reaction 2 HgI2(s) = Hg2I4(g), layered structure, space group P42/nmc, 2 formula units per primitive cell by PBE0-D4//rev-vdW-DF2 (remark: the same calculation in rev-vdW-DF2 missed its lab check on differences between like compounds; the volume may be wrong, to judge by measurements) => static sublimation energy (no vibrations) 171.8 kJ/mol, sublimation enthalpy at 298 K 166.8 kJ/mol
ordered AlSb0.5As0.5 [P-4m2, #115], Ta on the Al site, an ordered alloy by DD-RSH-CAM (remark: spin-orbit coupling matters here, and is left out; less sure for a partly filled d or f shell; a charge may not be stable) => transition level above valence band (+2/+1) 0.07 eV, transition level below conduction band (+2/+1) 1.35 eV